Calculated properties

crystal & symmetry & method & result \\
\hline
monoclinic AgBi2PuO8 & C2/m, #12 & r2SCAN & per-atom electron population of the occupied Pu(6d) states 1.6; mean energy of the filled plutonium 6d states measured from the Fermi level -4.53 eV; per-atom electron population of the occupied Pu(5f) states 4.8; mean energy of the filled plutonium 5f states measured from the Fermi level -2.65 eV; per-atom electron population of the occupied O(2p) states 4.7; mean energy of the filled oxygen 2p states measured from the Fermi level -3.31 eV \\
triclinic C10H11N3O3 & P-1, #2 & r2SCAN+rVV10 & per-atom electron population of the occupied C(2p) states 2.7; occupied C 2p band center relative to the valence band maximum -4.91 eV; per-atom electron population of the occupied H(1s) states 0.7; occupied H 1s band center relative to the valence band maximum -5.57 eV; per-atom electron population of the occupied O(2p) states 4.4; occupied O 2p band center relative to the valence band maximum -3.41 eV \\
monoclinic SrLa4Cr5O15 & C2/m, #12 & r2SCAN+U & per-atom electron population of the occupied La(5d) states 1.1; mean energy of the filled lanthanum 5d states measured from the Fermi level -3.75 eV; per-atom electron population of the occupied La(4f) states 0.2; mean energy of the filled lanthanum 4f states measured from the Fermi level -2.66 eV; per-atom electron population of the occupied Cr(3d) states 4.1; mean energy of the filled chromium 3d states measured from the Fermi level -2.70 eV \\
orthorhombic La2Ag3Zn2 & Cmcm, #63 & r2SCAN & per-atom electron population of the occupied Zn(3d) states 10; mean energy of the filled zinc 3d states measured from the Fermi level -7.42 eV \\
triclinic C34H32N2O4 & P-1, #2 & r2SCAN+rVV10 & per-atom electron population of the occupied C(2p) states 2.7; occupied C 2p band center relative to the valence band maximum -5.38 eV; per-atom electron population of the occupied H(1s) states 0.6; occupied H 1s band center relative to the valence band maximum -6.50 eV; per-atom electron population of the occupied O(2p) states 4.7; occupied O 2p band center relative to the valence band maximum -3.85 eV \\
tetragonal Mg2Ir5AlP2 & P4/mbm, #127 & r2SCAN & per-atom electron population of the occupied Ir(5d) states 8.1; mean energy of the filled iridium 5d states measured from the Fermi level -3.44 eV; per-atom electron population of the occupied Al(3p) states 2.4; mean energy of the filled aluminum 3p states measured from the Fermi level -4.20 eV; per-atom electron population of the occupied P(3p) states 3.5; mean energy of the filled phosphorus 3p states measured from the Fermi level -6.80 eV \\
cubic YCoGa3 & Pm-3m, #221 & r2SCAN & per-atom electron population of the occupied Y(4d) states 2.4; mean energy of the filled yttrium 4d states measured from the Fermi level -2.87 eV; per-atom electron population of the occupied Co(3d) states 7.9; mean energy of the filled cobalt 3d states measured from the Fermi level -1.98 eV; per-atom electron population of the occupied Ga(4s) states 1.1; mean energy of the filled gallium 4s states measured from the Fermi level -6.79 eV \\
triclinic C12H10BiBr3N2 & P-1, #2 & r2SCAN+rVV10 & per-atom electron population of the occupied N(2p) states 3.6; occupied N 2p band center relative to the valence band maximum -4.62 eV; per-atom electron population of the occupied H(1s) states 0.7; occupied H 1s band center relative to the valence band maximum -5.93 eV; per-atom electron population of the occupied C(2p) states 2.8; occupied C 2p band center relative to the valence band maximum -5.03 eV \\
tetragonal PdPt12Zn3 & P4/mmm, #123 & r2SCAN & per-atom electron population of the occupied Pd(4d) states 9.2; mean energy of the filled palladium 4d states measured from the Fermi level -2.87 eV; per-atom electron population of the occupied Pt(5d) states 9.0; mean energy of the filled platinum 5d states measured from the Fermi level -3.36 eV; per-atom electron population of the occupied Zn(3d) states 10; mean energy of the filled zinc 3d states measured from the Fermi level -7.19 eV \\
rhombohedral Ni2Fe3Sb(PO4)6 & R3, #146 & r2SCAN+U & per-atom electron population of the occupied Ni(3d) states 8.2; occupied Ni 3d band center relative to the valence band maximum -2.93 eV; per-atom electron population of the occupied Fe(3d) states 5.6; occupied Fe 3d band center relative to the valence band maximum -5.60 eV; per-atom electron population of the occupied Sb(5s) states 0.7; occupied Sb 5s band center relative to the valence band maximum -10.45 eV \\
monoclinic C8H8BrNO2 & P21/c, #14 & r2SCAN+rVV10 & per-atom electron population of the occupied N(2p) states 3.5; occupied N 2p band center relative to the valence band maximum -3.02 eV; per-atom electron population of the occupied Br(4p) states 5.0; occupied Br 4p band center relative to the valence band maximum -2.04 eV \\
Zr2RhAu3 & P4mm & r2SCAN & per-atom electron population of the occupied Zr(4d) states 3.0; mean energy of the filled zirconium 4d states measured from the Fermi level -2.92 eV; per-atom electron population of the occupied Rh(4d) states 8.4; mean energy of the filled rhodium 4d states measured from the Fermi level -2.22 eV; per-atom electron population of the occupied Au(5d) states 9.5; mean energy of the filled gold 5d states measured from the Fermi level -5.30 eV \\